Computed values

titanium silicon carbide (space group P63/mmc), O diffusing interstitially, resting state: O_C + kicked-out C / PBEsol on rescaled r2SCAN geometries (remark: not checked against measurements; the lowest interstitial has a host atom off its site, which may take a high barrier to reach; reaching this path from the most stable site may cost more) / migration barrier for diffusion within the (001) plane (without zero-point energy): 1.34 eV / migration barrier for diffusion within the (001) plane (with zero-point energy from r2SCAN): 1.32 eV